| formula | space group | method | remark | ΔE_mix vs. C2/m Na2ZrSe3 and C2/m Li2ZrSe3 [meV/atom] |
|---|---|---|---|---|
| NaLi3Zr2Se6 | C2 | LDA | doubtful: it includes the strain energy of another functional's geometry | 8.516 |